Simulation summary

According to DFT-r2SCAN, a dilute Ti solute in Sc2C [P-3m1] has an enthalpy of solution of Ti substituting for Sc of -0.32 eV, an E_sol(Ti_Sc) at the solubility limit of 0.35 eV, a Ti_Sc defect relaxation volume ΔV_rel of -6.6 Å3 and a Ti_Sc–vacancy binding energy of -0.33 eV.